First-principles data

When Sc2Pt4Ga3 in C2/m is calculated with r²SCAN, the lightness in the CIE L*a*b* color space is 78, the CIELAB red-green coordinate a* is 0.00, the CIELAB b* (+ yellow, − blue) is 10 and the CIELAB chroma is 10.
When Pd8InP2 in C2/m is calculated with r²SCAN, the lightness in the CIE L*a*b* color space is 79, the CIELAB red-green coordinate a* is 0.00, the CIELAB b* (+ yellow, − blue) is 4 and the CIELAB chroma is 4.
When Al<sub>6</sub>Au<sub>12</sub>Cu in R-3 is calculated with r²SCAN, the lightness in the CIE L*a*b* color space is 88, the CIELAB red-green coordinate a* is -1, the CIELAB b* (+ yellow, − blue) is 2 and the CIELAB chroma is 2.
We ran r²SCAN on Au<sub>2</sub>Ag<sub>3</sub>Sr<sub>8</sub> in Cmmm and found that its lightness in the CIE L*a*b* color space is 83, its CIELAB red-green coordinate a* is 4, its CIELAB b* (+ yellow, − blue) is 12 and its CIELAB chroma is 13.
We ran r²SCAN on ZrMoAl in Imma and found that its lightness in the CIE L*a*b* color space is 81, its CIELAB red-green coordinate a* is 1, its CIELAB b* (+ yellow, − blue) is 2 and its CIELAB chroma is 2.
When Al<sub>2</sub>Au<sub>8</sub>Y in C2/m is calculated with r²SCAN, the lightness in the CIE L*a*b* color space is 84, the CIELAB red-green coordinate a* is 1, the CIELAB b* (+ yellow, − blue) is 3 and the CIELAB chroma is 3.
We ran r²SCAN on Ga<sub>2</sub>Ta<sub>3</sub>C in P4<sub>1</sub>32 and found that its lightness in the CIE L*a*b* color space is 79, its CIELAB red-green coordinate a* is 1, its CIELAB b* (+ yellow, − blue) is 6 and its CIELAB chroma is 6.
We ran r²SCAN on Ir<sub>8</sub>La<sub>3</sub>Sr in R3m and found that its lightness in the CIE L*a*b* color space is 86, its CIELAB red-green coordinate a* is 0.00, its CIELAB b* (+ yellow, − blue) is 11 and its CIELAB chroma is 11.